DFT-PBEsol run on Li₂Si₃Zn(11-20) surface [P3m1, #156], 4.1 Å film (remark: doubtful: it includes the strain energy of another functional's geometry) finished: surface energy = 0.97 J/m2
PW91 run on Au₃NbS₂Se₂ [Cmm2, #35] finished: hole mass (harmonic mean over directions) = 0.482 m_e
PBE+D3(BJ) run on Bi5SbTe9 [Cm], sheet, 1 layer finished: formation energy = -0.12 eV/atom
DFT-PBE run on Cu2Sb-type manganese aluminum germanide(001) surface [P4/nmm, #129], 17.5 Å film finished: net magnetic moment = 0.71 μB/atom
r2SCAN+rVV10 run on BST50 [R3m, #160], oxygen-site arsenic (6-fold site), 1 in 18 finished: calculated widest gap near the Fermi level = 0.258 eV, calculated gap between filled and empty levels = 0.000 eV; vs measured: Ba0.5Sr0.5TiO3 (alloy, Pm-3m): optical gap 3.96 eV (film)
DFT (r2SCAN) run on CoNi₂Si₆ [P-3m1, #164] finished: density of states within about 0.4 eV of the Fermi level = 0.174 states/eV per atom
DFT-PBE run on ilmenite-type ZnSnO3 [R-3], Al substituting for Sn, 1 in 8 finished: lattice constant a = 5.334 Å, lattice constant c = 14.23 Å, mean distance from the doped site to its 6 nearest neighbours = 1.958 Å, change in volume per atom = -2.071 %
PET-OMAD-S (machine-learned potential) run on ordered PbS₀.₅Se₀.₅(100) surface [P4/nmm, #129], 6.4 Å film finished: surface energy = 0.55 J/m2